First-principles data

Q: What does r2SCAN give for a neutral Ge-on-Fe antisite in YFeGe2 [R-3m] (32-atom cell, from the pure elements) (remark: not the ground state)?
A: The formation energy E_f is 1.3 eV.

Task: estimate the LDA result for the (11-20) surface of SrAuBi [P63mc] (7.2 Å film).
Answer: E_vac − E_CBM 3.6 eV

Q: What does r2SCAN give for the (010) surface of TlFeBr3 [Pnma] (5.7 Å film)?
A: The E_surf is 0.2 J/m2.

Q: What does r2SCAN give for a neutral indium-on-zirconium antisite defect (In_Zr) in Zr4Au3In [P4/mmm, #123] (32-atom host supercell, chemical potentials taken from the elemental phases)?
A: The formation energy E_f is 0.3 eV.

Q: What does HSE06 give for an ordered CdS0.4Se0.6(100) slab [C2, #5] (18.9 Å slab)?
A: The E_vac − E_CBM is 4.8 eV.

Q: What does optPBE-vdW give for the (11-20) surface of KOsF6 [R-3] (7.5 Å film)?
A: The largest on-site spin moment is 2.194 μ_B.

Task: estimate the EAM (force field) result for CoPd3Ni3 [Imm2, #44].
Answer: V/N 13 Å³/atom

Q: What does MACE-MPA-0 (machine-learned potential) give for Ti4Nb4Mo4Co3Cu [P-43m, #215]?
A: The S-wave velocity of the polycrystalline material is 2.870 km s⁻¹ and the Θ_D (elastic) is 387.5 K.

Task: estimate the LDA result for silicon substituting for arsenic (Si_As) in InAl2P2As [P6_3mc, #186] (1-in-8 replacement) (remark: doubtful: the moment doesn't fit the electron count, so bands are partly filled on this k-mesh).
Answer: total magnetic moment per cell 0.514 μ_B and largest on-site spin moment 0.182 μ_B

Task: estimate the MACE-MPA-0 (machine-learned potential) result for tantalum substituting for tungsten (Ta_W) in WTi2SiC4 [P3m1, #156] (1-in-4 replacement).
Answer: ΔE_sub -1.0 eV

Task: estimate the HSE06 result for indium substituting for tin (In_Sn) in K2TaSnO6 [Fm-3m, #225] (1-in-4 replacement).
Answer: electronic DOS in a window of about ±0.4 eV centered on the Fermi energy 0.488 states/eV per atom

Q: What does r2SCAN give for germanium substituting for silicon (Ge_Si) in Heusler MnCo2Si (1-in-8 replacement)?
A: The ΔE_sub is 0.9 eV.

Task: estimate the PBEsol result for a neutral copper-on-strontium antisite defect (Cu_Sr) in SrCu3O4 [P4/mmm, #123] (32-atom host supercell, chemical potentials taken from the elemental phases) (remark: doubtful).
Answer: formation energy E_f 6.0 eV

Q: What does PBEsol give for the (110) surface of Fr2Se [Fm-3m] (8.9 Å film)?
A: The E_vac − E_CBM is 2.0 eV.

Task: estimate the TASK result for a neutral bismuth vacancy (V_Bi) in KBiS2 (potassium bismuth disulfide) [P-3m1, #164] (36 atoms per supercell).
Answer: largest on-site spin moment 0.116 μ_B

Task: estimate the r2SCAN+rVV10 result for ZrNbAlC [P-6m2].
Answer: electronic DOS in a window of about ±0.4 eV centered on the Fermi energy 0.351 states/eV per atom